Calculated properties

| formula | case | theory | remark | out-of-plane electric field in the film (negative if it opposes the polarization) [MV/cm] |
|---|---|---|---|---|
| shorted metal-ferroelectric-metal structure of Pca2_1 Hf$_{0.5}$Zr$_{0.5}$O$_2$(001) with Mo(110) as top and bottom electrodes | d = 8 cation planes, ordered, bcc Mo strained to the film, ideal abrupt interfaces, one domain, P counted from cubic fluorite, top interface with V in place of all outermost cations and 1/2 extra O per outermost cation, polarized away from the top interface | LDA on r2SCAN+rVV10 geometries | not checked against measurements; sensitive to spin | -4.1 |